Q: What does HSE06 on r2SCAN geometries give for an In atom (bonded to 5 O; 3.25 Å from the defect) at an O vacancy holding two H (charge 0; as two H on metals; the missing O was bonded to 2 Ga and 2 Zn; nearest metals Ga at 1.8 Å, Zn at 2.1 Å, Ga at 2.7 Å, Zn at 2.7 Å and Zn at 3.6 Å) in amorphous InGaZnO4 of low density (5.24 g/cm³) (remark: such values missed their lab check, which had only other elements; a learned potential made the glass; includes a lasting rearrangement of the glass)?
A: The quadrupole coupling C_Q of ¹¹⁵In is -244 MHz.

Q: What does r2SCAN give for the point defect Ir$_{i}$ in low quartz (silicon dioxide) (overall spin moment 2 μB when the defect charge is +1, 1 μB when it is 0, metastable arrangement when it is +1) (remark: this method missed its lab check)?
A: The transition level above valence band (+1/0) is 3.02 eV and the transition level below conduction band (+1/0) is 3.59 eV.

Task: estimate the LDA result for Sr$_5$Ti$_4$O$_{13}$ (Ruddlesden-Popper) ((001) film at -1% biaxial strain, space group Ccce, the ideal Ruddlesden-Popper cell's axes a ≤ b) (remark: the same calculation in r2SCAN+rVV10 missed its lab check; r2SCAN+rVV10 missed a lab check of how strain shifts anatase's soft mode).
Answer: soft-mode frequency along a 122 cm-1, soft-mode frequency along b 122 cm-1, soft-mode frequency along c 190 cm-1, soft-mode share of the ionic permittivity along a 0.13, soft-mode share of the ionic permittivity along b 0.13 and soft-mode share of the ionic permittivity along c 0.22

Q: What does CCSD(T)//ωB97X-D3(BJ) give for the gas-phase dissociation In(SiH3)2 → In(SiH3) + SiH3 (remark: not checked against measurements)?
A: The bond dissociation energy at 0 K is 1.18 eV.

Task: estimate the LAK ΔSCF on r2SCAN geometries result for a Zn atom (neighbours O at 1.89, 1.93, 1.95 and 2.24 Å; nearest metal In at 2.99 Å) in amorphous phase of In-Ga-Zn-O with 10:1:1 cation stoichiometry (no defects, quench #2) (remark: not checked against measurements; a learned potential made the glass).
Answer: core-level Zn 2p binding-energy shift (relative to its element's mean in the defect-free film) 0.06 eV

Task: estimate the TASK result for hydrogen interstitial close to the amorphous Al$_2$O$_3$/amorphous InGa$_3$Zn$_2$O$_8$ interface (d = 5.7 Å from interface 2 into a-Al$_2$O$_3$, bonding: 1 O (q = +1), 2 Al (q = -1)) (remark: one site in one model; shallow levels aren't counted).
Answer: stable charge across the gap of amorphous InGa3Zn2O8 1 e

Task: estimate the r2SCAN result for hcp Ru asymmetric 64° GB (8 $\bar{9}$ 1 12)/(3 2 $\bar{5}$ $\bar{1}$8) with interstitial O (MLIP stability rank 64/159 (rank 1 most stable), solute coverage 0.8 atoms/nm²).
Answer: shortest O-Ru distance 1.93 Å, Bader charge of the O solute -0.98 e and Voronoi volume of the O solute 10.2 Å³

Task: estimate the ωB97X-D3(BJ) result for the product complex of the gas-phase ligand exchange Cu(dmap)2 + Si2H6 → CuH(dmap) + CH3N(CH3)CH2CH(CH3)OSiH2SiH3 (doublet; dmap: 1-dimethylamino-2-propoxide).
Answer: entropy at 298 K and 1 bar relative to the separated reactants -176.0 J/(mol K), O-Si distance (additional bond between the two reactants) 1.98 Å, O-Si Mayer bond order (additional bond between the two reactants) 0.48, total Hirshfeld charge on the first reactant's atoms 0.39 e and net spin population on the first reactant's atoms 0.86

Task: estimate the ωB97M-V//ωB97X-D3(BJ) result for the gas-phase dissociative ionization e⁻ + AlCl2(hfac) → AlCl(hfac) + Cl⁺ + 2 e⁻ (hfac: hexafluoroacetylacetonato) (remark: not checked against measurements).
Answer: thermochemical threshold energy at 0 K 17.50 eV

Q: What does r2SCAN on HSE06 geometries give for the point defect N$_{i}$ in beta-silicon carbide (3C polytype, charge 0, spin 1/2, about C2v symmetry, nucleus: C with 4 Si at 1.85 to 1.89 Å, 2.79 Å from the atom with the most spin, mean of 4 alike) (remark: in a test radical the isotropic part was over 25% off the all-electron value)?
A: The isotropic ¹³C hyperfine coupling a is 17.6 MHz and the axial ¹³C hyperfine coupling b (A∥ = a + 2b) is 2.78 MHz.

Task: estimate the rev-vdW-DF2 result for the reaction Al(C2H5)3Cl* + ScCp2* → Sc(C2H5)Cp2* + Al(C2H5)2Cl* on Al/Sc-terminated Al3Sc(111) (remark: this method missed its lab check; close to its periodic image, so may depend on the cell's size; only an estimate, as no saddle converged).
Answer: activation barrier from the separately adsorbed reactants 0.64 eV

Q: What does rev-vdW-DF2 give for solid C2H8ClNOSi (SMILES C[N+]1(C)O[SiH2-]1Cl) (molecular crystal, SG P$\bar{1}$, 2 f.u./primitive cell) (remark: this method missed its lab check on differences between like compounds)?
A: The change in zero-point energy on sublimation is -4.0 kJ/mol.

Q: What does one-shot HSE06 on r2SCAN+rVV10 orbitals and geometries give for a free-standing HfO$_2$ slab (parent phase: monoclinic P21/c, orientation: ($\bar{1}$11), cation layers: 6) (adsorbate-free, 2 Lu substituted for Hf and 1 O removed per 44 Å² cell, Lu at the film center) (remark: not checked against measurements; the k-mesh can miss a band edge; 4f levels left out)?
A: The ionisation energy (face with the higher vacuum level) is 7.60 eV, the ionisation energy (face with the lower vacuum level) is 7.49 eV, the electron affinity (face with the higher vacuum level) is 2.65 eV, the electron affinity (face with the lower vacuum level) is 2.54 eV and the theoretical band gap (counting any surface states) is 4.95 eV.

Q: What does scalar-relativistic ωB97M-V give for a pair of neutral Al and W atoms in vacuum (lowest-lying state found, measured from the free-atom dissociation limit) (remark: not checked against measurements)?
A: The interaction energy (0.6 Å apart) is 755.6 eV, the interaction energy (0.7 Å apart) is 443.7 eV and the interaction energy (0.8 Å apart) is 277.0 eV.

Q: What does rev-vdW-DF2 give for CH3I adsorbed on Si-terminated CoSi2(111) (remark: this method missed its lab check on binding energies)?
A: The harmonic free energy of adsorption at 10 Pa (200 °C) is 0.67 eV, the harmonic free energy of adsorption at 10 Pa (300 °C) is 0.89 eV and the harmonic free energy of adsorption at 10 Pa (400 °C) is 1.10 eV.

Q: What does PBEsol give for the band of the bend of SiH bonded to Ge and two Si (2 modes per cell) at the reacting site after the step SiH2Cl2(g) → SiHCl2* + H* (at the two atoms of one dimer (bare Si and bare Ge)) on bare Si(001) slab with the (2×1) reconstruction (2.4 nm² surface cell) (remark: not checked against measurements; the product may have lower forms)?
A: The infrared intensity (per cell, field normal to the surface) is 0.4 km/mol.

Q: What does DD-RSH-CAM give for the point defect Zn$_{i}$ in γ-indium monoselenide?
A: The distance from the Zn atom to its nearest neighbour, Se (charge +2) is 2.40 Å, the distance from the Zn atom to its nearest neighbour, Se (charge +1) is 2.68 Å and the distance from the Zn atom to its nearest neighbour, Se (charge 0) is 2.63 Å.

Task: estimate the r2SCAN+rVV10 result for one Xe atom in OSG (SiCOH) with one methyl group per three Si atoms (modeled as Si$_{30}$C$_{10}$O$_{55}$H$_{30}$) (bottleneck geometry for a single cell: centre to nearest atom of the empty glass 1.5 Å, shortest guest–glass separation Xe···H 2.81 Å) (remark: the glass is a bond-switching model).
Answer: length of the hop over the barrier 8.6 Å, largest net move of an atom of the glass in the hop over the barrier 2.1 Å, barrier of that single hop from its shallower side (at coarser settings) 0.35 eV and barrier of that single hop from its deeper side (at coarser settings) 1.30 eV

Q: What does RPA@PBEsol//r2SCAN+rVV10 give for atomic N adsorbed on TiN(111), with a full layer of NH in the places of the next N (surface coverage 1.08 /nm²) (remark: not checked against measurements; an idealized termination; a bond of the surface opens)?
A: The adsorption energy (negative if bound) is -3.06 eV.

Task: estimate the PBE0-D3(BJ) on r2SCAN+rVV10 geometries result for one triplet O2 molecule in organosilicate glass (SiCOH) with one methyl group to each Si (modelled as Si22C22O33H66) (at one cell's lowest site, centred 2.17 Å from the nearest atom of the undisturbed glass, closest contact O to H 2.57 Å) (remark: not checked against measurements; the glass is a bond-switching model; the search can miss sites where the gas takes an electron or reacts).
Answer: solution energy (from the free gas, negative if bound) -0.12 eV

Task: estimate the r2SCAN result for the point defect O$_{i}$ in monoclinic ordered Hf$_{0.5}$Zr$_{0.5}$O$_2$ (Pc, #7) (polar o-phase, (001) planes stacked Hf/Zr/Hf/Zr, q = -2) (remark: such values missed their lab check).
Answer: initial-state O 1s binding-energy shift from the perfect crystal (one atom 2.7 Å from the defect's centre) -0.13 eV, initial-state O 1s binding-energy shift from the perfect crystal (one atom 2.8 Å from the defect's centre, the lower in value of 2 sorts there) -0.27 eV, initial-state O 1s binding-energy shift from the perfect crystal (one atom 2.8 Å from the defect's centre, the higher in value of 2 sorts there) -0.10 eV, initial-state O 1s binding-energy shift from the perfect crystal (one atom 3.3 Å from the defect's centre) -0.24 eV, initial-state O 1s binding-energy shift from the perfect crystal (one atom 4.0 Å from the defect's centre) -0.61 eV and initial-state O 1s binding-energy shift from the perfect crystal (one atom 4.2 Å from the defect's centre) -0.42 eV

Task: estimate the DD-RSH-CAM result for interstitial Zn in h-BN (P63/mmc) (remark: a lower state may be missing; this method missed its lab check on levels).
Answer: zero phonon line (electron capture at charge +2) 3.43 eV, relaxation energy (electron capture at charge +2) 1.20 eV, mean phonon energy (electron capture at charge +2) 66 meV, lower bound on the Huang Rhys factor (electron capture at charge +2) 18.3, classical barrier to nonradiative capture (electron capture at charge +2) 1.04 eV and emission peak if radiative (electron capture at charge +2) 2.23 eV

Task: estimate the HISS result for near-interfacial V_O in an amorphous Al$_2$O$_3$/In$_3$GaZn$_2$O$_8$ bilayer, both layers amorphous (0.6 Å deep in a-In$_3$GaZn$_2$O$_8$ from interface 2, bonded to 1 Al, 1 Ga and 1 In, for E$_F$ at the valence band edge of a-In$_3$GaZn$_2$O$_8$ and O$_2$ molecules as the reservoir) (remark: one site in one model; not checked against measurements).
Answer: formation energy (charge +1) 2.32 eV and formation energy (charge 0) 5.30 eV

Q: What does LAK ΔSCF on r2SCAN geometries give for an In atom (with a share of the trapped electrons; neighbours O at 2.17, 2.22, 2.24 and 2.52 Å; nearest metal Zn at 2.82 Å; 1.39 Å from the defect) at an O vacancy (charge 0; the missing O was bonded to 2 In and 2 Zn; nearest metals In at 1.4 Å, Zn at 2.1 Å, In at 2.7 Å, Zn at 3.2 Å and Zn at 3.3 Å) in amorphous InZnO_x (In/Zn = 1/3) (remark: not checked against measurements; a learned potential made the glass; includes a lasting rearrangement of the glass)?
A: The core-level In 3d binding-energy shift (relative to its element's mean in the defect-free film) is -0.24 eV.